First-principles data

- amorphous indium gallium oxide with an atomic In:Ga ratio of 1:2, O atom (of a hydroxyl; neighbours Ga at 2.00 Å (which has 5 O), In at 2.19 Å (5 O), In at 2.40 Å (6 O); H at 0.986 Å; 0.99 Å from the defect) at interstitial H (charge +1; as a hydroxyl; nearest metals Ga at 2.5 Å, In at 2.6 Å, Ga at 2.6 Å, In at 2.7 Å and In at 2.9 Å): LAK on r²SCAN geometries (remark: such values missed their lab check; a learned potential made the glass) ¹⁷O quadrupole coupling constant (C_Q) -4.85 MHz, EFG asymmetry parameter η 0.78
- magnesium oxide [Fm-3m], germanium on the magnesium site (GeMg), M_tot = 1 μ_B at q = +1, M_tot = 0 μ_B at q = 0: HSE06 (remark: one charge is never the lowest (negative U)) mass-weighted structural difference ΔQ = (Σ mi ΔR_i²)^½ between charge states +1 and 0 1.40 amu^½ Å, largest single-atom relaxation between charge states +1 and 0 0.13 angstrom
- amorphous Ga2O3, Ga atom (with a share of the trapped electrons; neighbours O at 1.94, 1.96, 2.02 and 2.02 Å; nearest metal Ga at 2.42 Å; 3.49 Å from the defect) at an O vacancy holding one H (charge -1; as H on metal; the missing O was bonded to 3 Ga; nearest metals Ga at 1.9 Å, Ga at 2.0 Å, Ga at 2.2 Å, Ga at 3.0 Å and Ga at 3.2 Å): r²SCAN ΔSCF (remark: not checked against measurements; a learned potential made the glass; metals trap two of the electrons; without the cell's charged background, about 0.2 eV higher per unit of positive charge) ΔEB(Ga 2p) with respect to the pristine-film Ga average -1.14 eV
- amorphous gallium zinc oxide with an atomic Ga:Zn ratio of 1:2, Zn atom (bonded to 4 O; 2.52 Å from the defect) at an O vacancy holding two H (charge +2; as one H on metal and a hydroxyl; the missing O was bonded to 1 Ga and 3 Zn; nearest metals Ga at 1.7 Å, Zn at 2.3 Å, Zn at 2.8 Å, Zn at 3.0 Å and Zn at 3.4 Å): LAK on r²SCAN geometries (remark: such values missed their lab check; a learned potential made the glass) electric quadrupole interaction constant C_Q(⁶⁷Zn) -19.4 MHz